Calculated properties

gas-phase reaction Zn(hfac)2 + H2O → Zn(OH)(hfac) + Hhfac, hfac: hexafluoroacetylacetonato by ωB97M-V//PBE0-D3(BJ) (remark: not checked against measurements) => ΔH(298 K) of reaction 109.1 kJ/mol, ΔGr at 298 K and 1 bar 90 kJ/mol, ΔGr at 500 K and 1 bar 76 kJ/mol, ΔGr at 700 K and 1 bar 62 kJ/mol
gas-phase reaction SiI3OC(CH3)(CHC(CH3)(O)) → CH3C(O)CHCCH2 + SiI3OH by RPBE//PBE0-D3(BJ) (remark: not checked against measurements) => enthalpy change for the reaction at 298 K 72.3 kJ/mol
gas-phase reaction Si(CH3)3(OH) → Si(CH2)(CH3)2(OH) + H by rev-vdW-DF2//PBE0-D3(BJ) (remark: not checked against measurements) => enthalpy change for the reaction at 298 K 421.6 kJ/mol
gas-phase conversion of TiF4 to Ti(NH2NH)F3 via protonolysis by N2H4 with release of HF by ωB97M-V//ωB97X-D3(BJ) (remark: this method missed its lab check on transition metals' reaction enthalpies) => molar reaction enthalpy ΔrH at T = 298 K 46.7 kJ/mol, free enthalpy of reaction ΔrG at 100 °C and 1 bar 48.1 kJ/mol, free enthalpy of reaction ΔrG at 200 °C and 1 bar 48.3 kJ/mol, free enthalpy of reaction ΔrG at 300 °C and 1 bar 48.1 kJ/mol, free enthalpy of reaction ΔrG at 400 °C and 1 bar 47.8 kJ/mol
the gas-phase reaction Si(NHMe)(OMe)3 → SiH(OMe)3 + HN=CH2 by PBE0-D3(BJ) (remark: not checked against measurements) => ΔH(298 K) of reaction 191.6 kJ/mol, reaction entropy at a temperature of 298 K and a pressure of 1 bar 164 J/(mol K)
the gas-phase reaction Si(CH3)3(OCH(CH2N(CH3)2)(CH3)) → CH3N(CH3)CH2CHCH2 + Si(CH3)3(OH) by ωB97M(2)//PBE0-D3(BJ) (remark: not checked against measurements) => enthalpy change for the reaction at 298 K 65.6 kJ/mol
gas-phase reaction AlEt2Cl + HF → AlEtFCl + C2H6 by ωB97M-V//PBE0-D3(BJ) => ΔH(298 K) of reaction -187.9 kJ/mol, ΔGr at 298 K and 1 bar -190 kJ/mol, ΔGr at 500 K and 1 bar -193 kJ/mol, ΔGr at 700 K and 1 bar -194 kJ/mol
gas-phase reaction BH2F → BF + H2 by ωB97M-V//PBE0-D3(BJ) (remark: not checked against measurements) => enthalpy change for the reaction at 298 K 203.4 kJ/mol
the gas-phase reaction Ta((CH3)3CN)(N(CH3)2)3 → TaH((CH3)3CN)(N(CH3)2)2 + CH3NCH2 by RPBE//PBE0-D3(BJ) (remark: not checked against measurements) => enthalpy change for the reaction at 298 K 131.2 kJ/mol
gas-phase reaction CH3CH2CH2CH3 → CH3CH2CH2 + CH3 by ωB97M-V//PBE0-D3(BJ) in PySCF (remark: not checked against measurements) => enthalpy change for the reaction at 298 K 375.1 kJ/mol
the gas-phase silylation TaF5 + SiH2Cl2 → Ta(SiHCl2)F4 + HF by PW6B95-D3(BJ)//ωB97X-D3(BJ) (remark: not checked against measurements) => molar reaction enthalpy ΔrH at T = 298 K 171.6 kJ/mol
gas-phase protolysis Hf(N(CH3)2)4 + HCl → Hf(N(CH3)2)3Cl + HN(CH3)2 by PW6B95-D3(BJ)//ωB97X-D3(BJ) (remark: the same calculation in ωB97M-V missed its lab check on transition metals' reaction enthalpies) => molar reaction enthalpy ΔrH at T = 298 K -119.5 kJ/mol
gas-phase reaction Al(N(CH3)2)(C2H5)2 → Al(C2H5)2 + N(CH3)2 by RPBE//PBE0-D3(BJ) (remark: not checked against measurements) => enthalpy change for the reaction at 298 K 327.3 kJ/mol
the gas-phase reaction Zr(NMe2)3(OEt) → ZrH(NMe2)3 + MeCHO by CCSD(T)//PBE0-D3(BJ) (remark: not checked against measurements) => ΔH(298 K) of reaction 230.1 kJ/mol
gas-phase reaction CH3CHNH → CH2CHNH + H by RPBE//PBE0-D3(BJ) (remark: not checked against measurements) => enthalpy change for the reaction at 298 K 355.4 kJ/mol
gas-phase ligand exchange Pt(MeCp)(CH3)3 + BCl3 → Pt(MeCp)(CH3)2Cl + BCl2CH3 by PBE0-D3(BJ)//ωB97X-D3(BJ) (remark: not checked against measurements) => molar reaction enthalpy ΔrH at T = 298 K -16.4 kJ/mol
gas-phase reaction Ta(NtBu)(OiPr)3 → Ta(NtBu)H(OiPr)2 + Me2CO by ωB97M-V//PBE0-D3(BJ) (remark: not checked against measurements) => ΔH(298 K) of reaction 195.8 kJ/mol, ΔGr at 298 K and 1 bar 134 kJ/mol, ΔGr at 500 K and 1 bar 90 kJ/mol, ΔGr at 700 K and 1 bar 47 kJ/mol
gas-phase reaction WO2Cl2 + HF → WO2FCl + HCl by r2SCAN-D4//PBE0-D3(BJ) => ΔH(298 K) of reaction -4.8 kJ/mol
gas-phase formation of Zn(SiCl3)(C2H5) and C2H6 from Zn(C2H5)2 and SiHCl3 by silylation by r2SCAN-D4//ωB97X-D3(BJ) (remark: not checked against measurements) => molar reaction enthalpy ΔrH at T = 298 K -58.4 kJ/mol
gas-phase conversion of MoF6 to MoClF5 via protonolysis by HCl with release of HF by ωB97M-V//ωB97X-D3(BJ) (remark: this method missed its lab check on transition metals' reaction enthalpies) => molar reaction enthalpy ΔrH at T = 298 K 36.0 kJ/mol, free enthalpy of reaction ΔrG at 100 °C and 1 bar 31.6 kJ/mol, free enthalpy of reaction ΔrG at 200 °C and 1 bar 30.4 kJ/mol, free enthalpy of reaction ΔrG at 300 °C and 1 bar 29.2 kJ/mol, free enthalpy of reaction ΔrG at 400 °C and 1 bar 28.0 kJ/mol
gas-phase reaction Mo(NtBu)2(NMe2)2 + HF → Mo(NtBu)2F(NMe2) + HNMe2 by PBE0-D3(BJ) (remark: not checked against measurements) => ΔH(298 K) of reaction -55.3 kJ/mol, reaction entropy at a temperature of 298 K and a pressure of 1 bar 31 J/(mol K)
the gas-phase reaction Hhfac → CF3C(OH)CHCO + CF3, Hhfac: hexafluoroacetylacetone (enol), hfac: hexafluoroacetylacetonate by ωB97M-V//PBE0-D3(BJ) (remark: not checked against measurements) => enthalpy change for the reaction at 298 K 375.8 kJ/mol
gas-phase reaction cyclo[C(CH(CH3)2)CH2CH2CH(CH3)CH2CH] → cyclo[C(CH(CH3)2)CHCH2CH(CH3)CHCH] + H2 by ωB97M-V//PBE0-D3(BJ) (remark: not checked against measurements) => enthalpy change for the reaction at 298 K 119.9 kJ/mol
gas-phase reaction Li(NEt2) → LiH + EtN=CHMe by ωB97M-V//PBE0-D3(BJ) (remark: not checked against measurements) => ΔH(298 K) of reaction 133.7 kJ/mol, ΔGr at 298 K and 1 bar 90 kJ/mol, ΔGr at 500 K and 1 bar 59 kJ/mol, ΔGr at 700 K and 1 bar 27 kJ/mol
gas-phase conversion of SiH2Cl2 to SiHCl3 via protonolysis by HCl with release of H2 by CCSD(T)//ωB97X-D3(BJ) => molar reaction enthalpy ΔrH at T = 298 K -79.8 kJ/mol
gas-phase reaction Al(CH3)I2 → Al(CH3)I + I by PBE0-D3(BJ) (remark: not checked against measurements) => enthalpy change for the reaction at 298 K 332.8 kJ/mol, entropy change on reaction at a temperature of 298 K and a pressure of 1 bar 140 J/(mol K)
gas-phase oxidative addition Rh(EtCp) + NH3 → RhH(EtCp)(NH2) by CCSD(T)//ωB97X-D3(BJ) (remark: the same calculation in ωB97M-V missed its lab check on transition metals' reaction enthalpies) => molar reaction enthalpy ΔrH at T = 298 K -156.0 kJ/mol
gas-phase ligand-exchange reaction NbBr5 + Si2H6 → NbHBr4 + SiH3SiH2Br by PBE0-D3(BJ)//ωB97X-D3(BJ) (remark: not checked against measurements) => molar reaction enthalpy ΔrH at T = 298 K 12.2 kJ/mol
gas-phase reaction Ru(C2H5)Cp(CO) + Si(OOH)(OSiH3)3 → RuH(OOSi(OSiH3)3)(C2H5)Cp(CO), second reactant: a molecular model of a hydroperoxide; surface modeled: silica by ωB97M-V//ωB97X-D3(BJ) (remark: not checked against measurements; a species has a lower, rearranged form) => molar reaction enthalpy ΔrH at T = 298 K -4.5 kJ/mol, free enthalpy of reaction ΔrG at 100 °C and 1 bar 78.6 kJ/mol, free enthalpy of reaction ΔrG at 200 °C and 1 bar 101.6 kJ/mol, free enthalpy of reaction ΔrG at 300 °C and 1 bar 124.4 kJ/mol, free enthalpy of reaction ΔrG at 400 °C and 1 bar 147.2 kJ/mol
gas-phase reaction Ru(tmm)(CO)2 + SiH3NHSiH3 → RuH(N(SiH3)2)(tmm)(CO)2, second reactant: a molecular model of an imide bridge; surface modeled: silicon nitride; tmm: trimethylenemethane by r2SCAN-D4//ωB97X-D3(BJ) (remark: not checked against measurements; the pair has a much lower bound form, so the molecule may stay on the site instead; a species has a lower, rearranged form; a species is a high-lying triplet, not what would really form) => molar reaction enthalpy ΔrH at T = 298 K 130.2 kJ/mol
the gas-phase ligand exchange IrCp(CO)2 + AlH3 → IrH(CO)2 + AlH2Cp by PBE0-D3(BJ)//ωB97X-D3(BJ) (remark: not checked against measurements) => molar reaction enthalpy ΔrH at T = 298 K 109.7 kJ/mol
gas-phase reaction Ir(allyl)(chd) + NH3 → Ir(NH2)(chd) + propene, chd: 1,3-cyclohexadiene by ωB97M(2)//PBE0-D3(BJ) (remark: not checked against measurements) => ΔH(298 K) of reaction 54.6 kJ/mol